First-principles data

Compound  Space group  Case  Functional  Remark  Result
SiO2 on InGaZnO4 (both amorphous, model 2)  -  Ga atom (bonded to 4 O at 1.75 to 1.94 Å; 3.3 Å from the defect's centre; 4.8 Å into the amorphous InGaZnO4 from the interface) at an O vacancy with added H (charge +3; 2.4 Å into the amorphous InGaZnO4 from the interface) in a stack  r2SCAN ΔSCF on HSE06 geometries  atoms' shifts narrowly missed their lab check; one small model of the interface; includes a wider rearrangement of the stack; an unsure alignment; atoms move off their sites; the passivant doesn't stay bonded at the defect  Ga 2p binding energy shift relative to the average inside the defect-free amorphous InGaZnO4 0.69 eV
diamond cubic elemental silicon  #227  interstitial Cl (Cl_i), charge 0, spin 1/2, about C2 symmetry, nucleus: Si with 4 Si at 2.34 to 2.36 Å, 5.43 Å from the atom with the most spin, mean of 2 alike  PBEsol on HSE06 geometries  the cell is far too small for this state; sensitive to the k-mesh; the isotropic part lacks core polarization  isotropic ²⁹Si hyperfine parameter A_iso -17.5 MHz; ²⁹Si dipolar hyperfine coupling T (A∥ = a_iso + 2T) -0.74 MHz
reaction Ir(CH2CHCHCH2)(Cp)* → Ir(cyclo[CCHCHCHCH])(CH2CHCHCH2)* + H* on Ir(211) precovered with 7.7 NH per nm²  -  A = 1.82 nm²  harmonic transition-state theory on optB88-vdW//rev-vdW-DF2  the same calculation in rev-vdW-DF2 missed its lab check on clean surfaces' barriers; any barrier to entering the layer is left out; may be too fast, as any rise to the separated fragments isn't counted  log10 of the reactive sticking coefficient at 300 °C, neglecting site blocking by the layer 0.0
gaseous NbF5(OMe2)⁻  -  doublet, anion of: (dimethyl ether)pentafluoroniobium  ωB97X-D3(BJ)  -  q_Hirshfeld(Nb) 0.73 e; least positive Hirshfeld charge at a single F center -0.39 e; highest q_Hirshfeld among the F atoms -0.33 e; dimethyl ether ligand Hirshfeld charge 0.06 e; Hirshfeld spin on Nb 0.82; lowest Hirshfeld spin population on a single F atom 0.00
bare TiN (100) substrate  -  F atom (bonded to Ti of the surface) of reacted CF (split into C (on N and Ti) and F (on Ti)), adsorbate coverage of 0.86 per nm²  RPBE ΔSCF on r2SCAN+rVV10 geometries  its lab check passed, but had no case like this; other products may be lower  F 1s binding energy (referenced to the Fermi level, calibrated to one measured line) 683.91 eV
a shorted capacitor of polar (Pca21) Hf0.5Zr0.5O2 (001) between Ti-ended TiN(111) electrodes  -  8 cation planes thick, ordered alloy, rock-salt TiN strained to fit the film, abrupt single-domain model, polarization counted from cubic fluorite, with Hf in place of all the outermost cations at its top interface, polarized away from the top interface  PBEsol on r2SCAN+rVV10 geometries  the same calculation in HSE06 missed its lab check; the film became distorted at an interface  electron SBH at the interface on the tail side of the polarization vector 0.69 eV; EC − EF at the interface that the polarisation points towards 0.32 eV; hole SBH at the interface on the tail side of the polarization vector 3.32 eV; hole injection barrier at the electrode to which the polarization points 3.69 eV
GeH4 adsorbed on hydroxylated monoclinic HfO2(001), with 7.6 bridging OH per nm²  -  coverage 0.95 per nm², intact  r2SCAN+rVV10  -  Bader net charge on the adsorbed molecule or its fragments 0.02 e; adsorbate-induced shift of the vacuum level -0.13 eV
copper  #225  surface step with line direction [1-10] on the (110) plane, 1 ML high, unreconstructed  LDA on rescaled PBEsol geometries  not checked against measurements; not converged with the slab's thickness or the k-mesh; not resolved from the numerical error  step interaction parameter A (E_int/L = A/w² for step length L and terrace width w) 80 meV Å
reaction SiF3-OSn(OH)3 + H3PO4 (aqueous Si–O cleavage, Sn silicate cluster model)  -  microsolvated by 3 extra waters, 1 mol/L etchant, associative route  LC-ωPBE-D3(BJ)/SMD//B3LYP-D4  this method missed its lab check; the change with temperature is unreliable; the metal has fewer neighbors than in many solids, so may react far more easily than its film; the metal may hold too few waters; forms with a further bridge, which can be much lower, were left out  common logarithm of the transition-state theory (TST) rate per bond per second in 1 molar etchant at 80 °C 7.6; common logarithm of the transition-state theory (TST) rate per bond per second in 1 molar etchant at 160 °C 8.6
α-cristobalite SiO2(101) surface with 4.9 single silanol groups per nm²  -  band of the O-H stretch of weakly hydrogen-bonded OH bonded to Si (4 modes per cell) at the reacting site after the step O-H* + MoOCl4 → O-MoOCl3* + HCl, simulation cell of 1.6 nm²  PBEsol  the product may have lower forms  average bond length for the stretching mode 0.977 Å
[Hg(C2H5NO2)(OH)(H2O)]⁺ = [Hg(C2H4NO2)(OH)] + H2O + H⁺ (aqueous)  -  ligand, in any protonation state: glycinate  r2SCAN-D4/SMD//B3LYP-D4 with 12 explicit outer waters  the same calculation in ωB97M-V/SMD missed its lab check; the method's mean absolute error on like measurements is 2.6 log units  pK_a at 25 °C 1.3
uncovered (110) face of molybdenum  -  band of the Si-H stretch of SiH bonded to four Mo (one mode per cell) at the reacting site before the step SiH2* → SiH* + H* (earlier: SiH4 dissociates at its bond to H, then the fragment gives H to the face), simulation cell of 1.1 nm²  rev-vdW-DF2  -  average bond length for the stretching mode 1.499 Å
4H-SiC(000-1), with one H on each top C atom, after replacing 6.1 H per nm² by I  -  removal of one surface atom as SiI4(g), 0.98 nm² cell  rev-vdW-DF2//r2SCAN+rVV10  not checked against measurements; an upper bound; on the hexagonally stacked one of this polytype's two terraces  energy cost of removal at the easiest site found, with any ligands abstracted from the surface 4.16 eV
elementary step COOH* + * → COH* + O* on Rh(100)  -  -  harmonic transition-state theory on rev-vdW-DF2  this method missed its lab check on barriers  log₁₀ of the forward rate constant kf (s⁻¹) at 200 °C 2.7; log₁₀ of the forward rate constant kf (s⁻¹) at 300 °C 4.6; log₁₀ of the forward rate constant kf (s⁻¹) at 400 °C 5.9; log10 of the reverse rate constant in s⁻¹ at 300 °C, per site at unit coverages 3.0
amorphous Ga-Zn oxide (Ga:Zn = 1:5)  -  Ga atom (bonded to 4 O at 1.82 to 1.91 Å), defect-free, quenched sample 5  LAK on r2SCAN geometries  such values missed their lab check; a learned potential made the glass  NQCC C_Q for Ga-71 -16.5 MHz
amorphous As2Se3  -  reaction As-As + HF → As-F + H-As of one molecule with one As-As bond, at one 2.46 Å bond picked as typical, with the attacked As bonded to 2 Se and 1 As, and the leaving As to 2 Se and 1 As at angles of 88° and 105° to the bond, with the molecule beside it, before it reacts  r2SCAN+rVV10  a learned potential made the glass  As–As distance between the attacked center and the leaving atom 2.48 Å; As(attacked)–F(molecule) distance 3.44 Å; distance between the F of the molecule and the transferred H 0.96 Å; distance d(As–H) between the leaving and transferred atoms 3.31 Å
the reaction NiCpN* → NiN* + (Cp)* on Al-terminated Ni2Al3(10-11)  -  -  harmonic transition-state theory on r2SCAN+rVV10//rev-vdW-DF2  the same calculation in rev-vdW-DF2 missed its lab check on barriers; the surface itself rearranges; only an estimate, as no saddle converged; further bonds break past the saddle  log₁₀ of the forward rate constant kf (s⁻¹) at 200 °C 2.4; log₁₀ of the forward rate constant kf (s⁻¹) at 300 °C 4.2; log₁₀ of the forward rate constant kf (s⁻¹) at 400 °C 5.5; log10 of the reverse rate constant in s⁻¹ at 300 °C, per site at unit coverages 12.2
vapor-phase conversion of Ru(PF3)4 into RuHCl(PF3)4 via HCl oxidative addition  -  -  transition-state theory with Eckart tunneling on r2SCAN-D4//ωB97X-D3(BJ)  the same calculation in ωB97M-V missed its lab check on rates; overstated, as the saddle lies below the reactants; may be far slower at low pressure  log10 of the high-pressure-limit rate constant (cm³ molecule⁻¹ s⁻¹) at 100 °C -9.4; log10 of the high-pressure-limit rate constant (cm³ molecule⁻¹ s⁻¹) at 200 °C -9.4; log10 of the high-pressure-limit rate constant (cm³ molecule⁻¹ s⁻¹) at 300 °C -9.4; log10 of the high-pressure-limit rate constant (cm³ molecule⁻¹ s⁻¹) at 400 °C -9.6
amorphous Al2O3 with 7.2 OH per nm²  -  etch step HCl(g) → Cl (held as an anion, near the surface but with no covalent bond to it) + H (on 1 OH), with the surface's O-H formed, and O-H parted (HCl splitting its H-Cl bond, starting over Al and O), 1.11 nm² cell  ωB97M-V//r2SCAN+rVV10  not checked against measurements; one patch of a glass that a learned potential made; the surface is metastable, as it has a lower form  binding energy of the reactant on the surface before reaction (negative if bound) -0.46 eV; ΔE_rxn (separated reactants → product) -1.31 eV
amorphous indium gallium zinc oxide with an atomic ratio of In:Ga:Zn = 1:4:1  -  Ga atom (bonded to 4 O at 1.83 to 1.96 Å), sample 8, generated by quenching, no defect introduced  r2SCAN with semicore states  such values missed their lab check; a learned potential made the glass  NQCC C_Q for Ga-71 26.5 MHz
AlN(10-10) with full OH coverage of the surface Al sites and full H coverage of the surface N sites (one per site)  -  reaction O-H* + Si2Cl6 → O-Si(SiCl3)Cl2* + HCl (first ligand exchange; SiCl3 = trichlorosilyl), surface supercell of 0.93 nm²  transition-state theory on rev-vdW-DF2//r2SCAN+rVV10  r2SCAN+rVV10 missed its lab check on barriers; a barrierless path may exist; a lower path may exist  log10 k_ads→TS (k in s⁻¹) at 300 °C 8.5; log10 k_ads→TS (k in s⁻¹) at 400 °C 9.0
amorphous HfO2 on amorphous In3GaZn2O8  -  Hf atom (bonded to 5 O at 1.93 to 2.13 Å; 2.1 Å from the defect's centre; 1.5 Å into the amorphous HfO2 from the interface) at an O vacancy (charge 0; 0.5 Å into the amorphous In3GaZn2O8 from the interface) in a stack  HSE06  one small model of the interface  IAO partial charge on Hf in the ground state 1.45 e
GaN(10-10) with each surface Ga terminated by one F and each surface N by one H  -  etch step *GaF + *NH + HF(g) → *GaF-F + *NH-H (HF splitting its H-F bond over GaF and NH), in-plane cell area of 0.99 nm²  rev-vdW-DF2//r2SCAN+rVV10  not checked against measurements  initial-state adsorption energy Ead (negative for binding) -0.52 eV; ΔE (separated reactants → product) 0.89 eV
aqueous redox couple [WOF5(OH)]²⁻/[WOF5(OH)]³⁻, written as [WOF5(OH)]²⁻ + e⁻ ⇌ [WOF5(OH)]³⁻  -  -  PBE0-D3(BJ)/SMD//B3LYP-D4 with 12 explicit outer waters  the method's mean absolute error on like measurements is 0.19 V  standard reduction potential vs. SHE -1.14 V
gaseous Ti(OMe)4(AsH3)  -  name: (arsine)tetramethoxotitanium  G0W0@ωB97X-D3(BJ)//ωB97X-D3(BJ)  not checked against measurements  ionisation energy of occupied level 7, counted from the highest, degenerate levels grouped 14.9 eV; ionisation energy of occupied level 8, counted from the highest, degenerate levels grouped 15.2 eV; ionisation energy of occupied level 9, counted from the highest, degenerate levels grouped 15.3 eV; ionisation energy of occupied level 10, counted from the highest, degenerate levels grouped 15.4 eV; ionisation energy of occupied level 11, counted from the highest, degenerate levels grouped 20.4 eV; ionisation energy of occupied level 12, counted from the highest, degenerate levels grouped 21.7 eV
Cu(111)/bcc Ta(110) CSL heterointerface containing Cr  -  solute coverage 1 atom per 0.78 nm², 14:10 coincidence cell, 10.2° rotation, Ta strained 3.1% and -2.7%  r2SCAN  this method missed its lab check; an idealized interface, with no sites tried inside the Ta; the conductor would break within itself first  solute-induced change in the work of separation per solute atom in the Rice-Wang model, solute on the Ta side after fracture (negative = embrittling) 0.11 eV; change in work of separation per area for cleavage that leaves the solute on tantalum 0.02 J m⁻²
gas-phase ligand-exchange TS for VOCl3 + SiH2Cl2 → VH(O)Cl2 + SiHCl3  -  via the spin-singlet route  ωB97X-D3(BJ)  -  incipient Si–Cl bond distance 2.29 Å; Mayer's bond order for the nascent silicon-chlorine bond 0.69
amorphous GaZnO_x (Ga/Zn = 2/1)  -  O atom (of a hydroxyl; neighbours Ga at 1.90 Å (which has 4 O), Ga at 1.93 Å (4 O); H at 1.000 Å; 1.0 Å from the defect) at interstitial H (charge +1; as a hydroxyl; nearest metals Ga at 2.4 Å, Zn at 2.5 Å, Ga at 2.5 Å, Ga at 2.6 Å and Zn at 3.3 Å)  LAK on r2SCAN geometries  such values missed their lab check; a learned potential made the glass  C_Q(¹⁷O) 6.29 MHz; quadrupolar asymmetry 0.49
amorphous GaZnO_x (Ga/Zn = 1/1)  -  O atom (bonded to 1 Ga and 3 Zn; 3.32 Å from the defect) at an O vacancy holding one H (charge -1; as H on metal; the missing O was bonded to 2 Ga and 1 Zn; nearest metals Zn at 1.7 Å, Ga at 1.9 Å, Zn at 2.5 Å, Zn at 3.0 Å and Ga at 3.1 Å)  LAK on r2SCAN geometries  such values missed their lab check; a learned potential made the glass; metals trap two of the electrons; includes a lasting rearrangement of the glass  C_Q(¹⁷O) 3.06 MHz
reaction Ni(CH2CHCH2)(Cp)* + H* → Ni(Cp)* + CH3CHCH2* on Ni(111)  -  -  harmonic transition-state theory on RPBE//rev-vdW-DF2  the program warned about an electronic state; the path may rise further; only an estimate, as no saddle converged  log10(kf/s⁻¹) at 200 °C, per site at unit coverages 1.9; log10(kf/s⁻¹) at 300 °C, per site at unit coverages 3.8; log10(kf/s⁻¹) at 400 °C, per site at unit coverages 5.1; log10 of the reverse rate constant in s⁻¹ at 300 °C, per site at unit coverages -7.8
Ge interstitial in a-Ta50N32O18  -  initial guess: largest voids, structure relaxed, mean across sites  r2SCAN  not checked against measurements; a learned potential made the glass  solution energy with bulk germanium as the reference state 0.75 eV
hydroxylated rutile SnO2(110), with 4.7 terminal OH and 4.7 bridging OH per nm²  -  Ga atom (in C4H10Ga; bonded to 2 C, and to 2 O of the surface) of the adsorbed product of the step O-H* + GaEt3 → O-GaEt2* + C2H6, coverage 0.78 per nm²  PBEsol ΔSCF on r2SCAN+rVV10 geometries  not checked against measurements; the product may have lower forms  ΔEB Ga 2p3/2 relative to GaEt3 in the gas phase, Ga with 3 C neighbours -0.80 eV